Compound  Space group  Case  Method  Remark  Result
ordinary-density a-SiO2 constructed with a bond-switching algorithm  -  one HCl molecule, at one cell's bottleneck, in a ring of 7 Si and 7 O atoms, centred 2.13 Å from the nearest atom of the undisturbed glass, closest contact H to O 1.65 Å  r²SCAN+rVV10  not checked against measurements; the glass is a bond-switching model  bottleneck energy of the easiest permeation path through the glass, relative to the permeant in vacuum 1.39 eV; energy barrier for diffusion along the easiest path through the glass (highest point minus lowest-energy site) 1.84 eV; ΔZPE (permeation barrier) 0.08 eV
gaseous InBr2I  -  name: dibromoiodoindium  binary-encounter-Bethe (BEB) theory on G0W0 levels//ωB97X-D3(BJ)  not checked against measurements  electron-impact total ionization cross section (TICS) at 12 eV 1.11 Å²; electron-impact total ionization cross section (TICS) at 15 eV 4.41 Å²; electron-impact total ionization cross section (TICS) at 20 eV 8.88 Å²; electron-impact total ionization cross section (TICS) at 30 eV 14.0 Å²; electron-impact total ionization cross section (TICS) at 50 eV 17.3 Å²; electron-impact total ionization cross section (TICS) at 70 eV 17.4 Å²
rock-salt magnesia  -  interstitial zinc atom (Zn_i), neutral  hybrid DFT (HSE06)  -  on-site force constant of Zn along the softest direction 11.7 eV/Å²; on-site force constant of Zn along the intermediate principal axis 11.7 eV/Å²; Zn self-force constant along the stiffest principal axis 24.3 eV/Å²
interstitial H near the interface of HfO2/SiO2 on Si0.75Ge0.25(001) strained to Si  -  3.7 Å into the Si0.75Ge0.25 from interface 1, the upper (001) face of Si0.75Ge0.25 against SiO2, bonded to 2 Si at charge +1, bonded to 1 Si at charge -1  hybrid DFT (HSE06)  one site in one model; this method missed its lab check  isotropic hyperfine coupling constant A_iso of the 29Si nucleus with the most spin density, charge state 0 -173.3 MHz
Al(C2H5)F2(ads) → Al(C2H5)F(ads) + F(ads) on Al-terminated NiAl(100)  -  -  r²SCAN+rVV10//rev-vdW-DF2  the same calculation in rev-vdW-DF2 missed its lab check  forward barrier Ea,fwd, referenced to the adsorbed reactant 0.56 eV; transition-state energy relative to the gas-phase reactant -2.38 eV
amorphous In-Ga-O with In:Ga = 1:1  -  O atom (bonded to 2 In and 1 Ga; 3.99 Å from the defect) at interstitial H (charge +1; as a hydroxyl; nearest metals Ga at 2.4 Å, In at 2.6 Å, In at 2.6 Å, In at 2.7 Å and In at 2.9 Å)  DFT (r2SCAN)  such values missed their lab check; a learned potential made the glass  C_Q(¹⁷O) 5.44 MHz; electric-field-gradient (EFG) asymmetry η 0.30
the gas-phase dissociation NbCl4(NEtMe) → NbCl3(NEtMe) + Cl  -  -  B2GP-PLYP-D3(BJ)//ωB97X-D3(BJ)  not checked against measurements  0 K bond dissociation energy 3.18 eV
a single Re adatom on Au(111)  -  -  transition-state theory on RPBE with r²SCAN+rVV10's prefactor  the same calculation in r2SCAN+rVV10 missed its lab check on barriers; the prefactor is assumed, and may be tenfold off  single-path rate of place exchange between adatom and surface atom at 25 °C 1.5e+09 s⁻¹; single-path rate of place exchange between adatom and surface atom at 100 °C 6.3e+09 s⁻¹; single-path rate of place exchange between adatom and surface atom at 250 °C 3.3e+10 s⁻¹; single-path rate of place exchange between adatom and surface atom at 400 °C 8.1e+10 s⁻¹
cleavage of the Zr–O bond by aqueous OH⁻ in the Zr(OH)F2-OZr(OH)3 cluster model of ZrO2  -  3 further explicit waters, etchant at 1 mol/L, hydrolysis  B3LYP-D4/C-PCM  this method missed its lab check; the metal has fewer neighbors than in many solids, so may react far more easily than its film; the metal may hold too few waters; ωB97M-V's barriers on metals are below measured ones; forms with a further bridge, which can be much lower, were left out  ΔG at 25 °C from the lower to the upper of the two points defining the ωB97M-V barrier 60.0 kJ mol⁻¹
atomic oxygen adsorbed on the Mo(321) surface at a cyclopentadienyl precoverage of 2.4 nm⁻²  -  1.67 nm² cell  optB88-vdW//rev-vdW-DF2  the same calculation in rev-vdW-DF2 missed its lab check on clean surfaces; the layer has a lower arrangement that the search missed; the clean surface's cell may differ in width  E_ads − E_ads(clean surface), positive if weaker 0.06 eV
2H-MoS2:Nb (P63/mmc, [Nb] = 5.8×10²⁰ cm⁻³, 3.12% of Mo sites)  -  bulk layered crystal, periodic array of neutral dopants, at the undoped r2SCAN+rVV10 lattice, no spin-orbit coupling  HSE06 on r²SCAN+rVV10 geometries  this method missed its lab check  optical effective mass along c of the undoped host in the rigid-band approximation at the same hole concentration 1.02 m0; hole optical effective mass perpendicular to c from the rigid bands of the pristine host at equal carrier density 0.711 m0
osmium  P63/mmc  interstitial nitrogen atom (N_i), most stable site, N next to 4 Os, N taken from N2 gas  PBEsol on rescaled r²SCAN geometries  the same calculation in r2SCAN missed its lab check on heats of solution  solution energy E_sol excluding zero-point energy 3.06 eV; solution energy including r2SCAN zero-point energy 3.13 eV
an O vacancy with added H near the interface of Al2O3 on As-terminated In0.5Ga0.5As(001)  -  1.0 Å into the amorphous Al2O3 from interface 1, the upper As-terminated (001) face of In0.5Ga0.5As against Al2O3  TASK  one site in one model; shallow levels aren't counted  equilibrium charge state with EF = E_VBM of In0.5Ga0.5As 1 e; charge state with the lowest formation energy for EF at the CBM of In0.5Ga0.5As -1 e
reaction Rh(acac)(cod)* → Rh(cod)* + acac* on Rh(211) precovered with 7.9 O per nm²  -  1.78 nm² cell, acac: acetylacetonate, cod: 1,5-cyclooctadiene  harmonic transition-state theory on RPBE//rev-vdW-DF2  the surface itself rearranges; only an estimate, as no saddle converged; may be too fast, as any rise to the separated fragments isn't counted; the reactant is unbound in this method, so this means little  log10 kf(200 °C) in s⁻¹ 6.3; log10 kf(300 °C) in s⁻¹ 7.7; log10 kf(400 °C) in s⁻¹ 8.6
wurtzite aluminum nitride  -  defect pair of boron substituting for aluminum and scandium substituting for aluminum (B_Al–Sc_Al), charge +1, spin 1/2, about Cs symmetry, nucleus: Al with 4 N at 1.88 to 1.90 Å, 4.61 Å from the atom with the most spin, mean of 2 alike  DD-PBE0 on HSE06 geometries  -  ²⁷Al quadrupolar coupling constant -1.59 MHz; net spin within the atom's Voronoi cell 0.004 electrons
near-interface Ge dangling bond with three Ge back-bonds at GeO2/Ge(001)  -  0.9 Å into the Ge from interface 1, total charge 0, reaction: Ge-F + H2O → Ge-OH + HF  r²SCAN+rVV10  one path at one site in one model; not checked against measurements  initial-state energy relative to the isolated neutral passivated site and gas-phase H2O -0.65 eV; ΔE of the final state (reference: passivated site alone at q = 0 and free H2O) -0.42 eV
CuAu-I Ga0.5Al0.5As  -  vanadium substituting for gallium, an ordered alloy  r²SCAN with HSE06 band edges  less sure for a partly filled d or f shell; this method missed its lab check  (0/-1) CTL above the VBM 1.57 eV; (0/-1) CTL below the CBM 0.27 eV
h-boron nitride  -  defect pair of carbon substituting for boron and silicon substituting for boron (C_B–Si_B), at the measured lattice, charge +1, C1 symmetry, atom: the defect's C, with 3 N as neighbours  DFT (r2SCAN)  -  highest single-atom vibrational wavenumber with all other atoms frozen 1251 cm⁻¹; middle principal Einstein frequency of the atom with the rest of the lattice held fixed 1185 cm⁻¹; lowest principal Einstein frequency of the atom with the rest of the lattice held fixed 669 cm⁻¹
amorphous-phase Ta2O5  -  one Ne atom  r²SCAN+rVV10  not checked against measurements; a learned potential made the glass  solution energy E_sol at the lowest-energy site (gas-phase reference, negative = bound, median over 5 simulation cells) -0.13 eV; median of the minimum-energy-site solution energies of 5 cells (ZPVE included, free gas as reference, negative means bound) -0.11 eV
the reaction Cu(CF3C(O)CC(CF3)O)* → Cu* + CF3C(O)CC(CF3)O* on Al/Cu-terminated η2-CuAl(001) (axes b < c < a)  -  -  harmonic transition-state theory on optB88-vdW//rev-vdW-DF2  the same calculation in rev-vdW-DF2 missed its lab check on barriers; an earlier saddle may be higher  log10 kf(200 °C) in s⁻¹ 10.1; log10 kf(300 °C) in s⁻¹ 10.5; log10 kf(400 °C) in s⁻¹ 10.8; log10 of the reverse rate constant in s⁻¹ at 300 °C, per site at unit coverages 8.6
fluorine loss from adsorbed TiF4 (TiF4* → TiF3* + F*) on the Si-terminated C54-TiSi2(111) slab carrying 3.7 preadsorbed N(CH3)2/nm²  -  1.36 nm² cell  harmonic transition-state theory on rev-vdW-DF2  this method missed its lab check on clean surfaces' barriers; the saddle has no imaginary mode on a rigid slab; the surface itself rearranges; the layer rearranges into a higher form than its reference, and a lower one may exist; may be too fast, as any rise to the separated fragments isn't counted  log10 kf(200 °C) in s⁻¹ 5.9; log10 kf(300 °C) in s⁻¹ 6.6; log10 kf(400 °C) in s⁻¹ 7.2; log10 γ (reaction probability per gas-phase collision with the surface, no blocking by the layer, 300 °C) -5.0
pristine GaAs(110)  -  etch step (*As)2(*AsCl)GaCl → the surface without it + GaCl(g) (GaCl leaving; once the site has reacted with 1 Cl2), 1.35 nm² cell  rev-vdW-DF2//r²SCAN+rVV10  not checked against measurements  ΔE for the reaction giving separated products 2.03 eV; energy required to desorb the volatile reaction product 0.90 eV
SiHI2 on Co/Si-terminated CoSi(100) with 1.3 iPr-amd nm⁻² preadsorbed  -  1.56 nm² cell, iPr-amd: N,N'-diisopropylacetamidinate  optB88-vdW//rev-vdW-DF2  the same calculation in rev-vdW-DF2 missed its lab check on clean surfaces; a bond is so stretched that an adsorbate may be little more than its pieces; the clean surface's cell may differ in width  E_ads − E_ads(clean surface), positive if weaker -0.06 eV
4H-silicon carbide  -  defect pair of vanadium substituting for silicon and an interstitial fluorine atom, 4H polytype, charge -1, spin 1/2, on the hexagonal site of Si, about Cs symmetry, nucleus: V with 1 F at 1.89 Å and 4 C at 1.99 to 2.03 Å, part of the defect and with the most spin  hybrid DFT (HSE06)  transition-metal guests' couplings missed their lab check; a mean over unlike nuclei or directions; the orbital term is left out, and may be large  ⁵¹V principal hyperfine parameter Aii closest to zero 19.2 MHz; intermediate-magnitude principal value of the ⁵¹V hyperfine tensor 23.2 MHz; A(⁵¹V) principal value (largest in magnitude) -253 MHz; core-polarization contribution to the isotropic ⁵¹V hyperfine coupling constant -260 MHz